First-principles data

LaYGeSe(11-20) in R3m, No. 160, 8.4 Å thin film / MS1 / work function Φ 3.30 eV